DFT results

We ran r2SCAN on the (001) surface of V4GaS8 (F-43m) (4.8 Å film) and found that its highest spin magnetic moment among all atomic sites is 1.285 Bohr magnetons. We ran r2SCAN on a two-dimensional (2D) nanosheet of chromium(III) oxychloride and found that its highest spin magnetic moment among all atomic sites is 2.873 Bohr magnetons. When the (110) surface of Fe5Co2 (C2/m) (11.5 Å film) is calculated with PBEsol, the highest spin magnetic moment among all atomic sites is 2.740 Bohr magnetons. When H(i)^{0} in LuScSi2O7 (C2) (33-atom cell) is calculated with PBEsol, the highest spin magnetic moment among all atomic sites is 0.188 Bohr magnetons.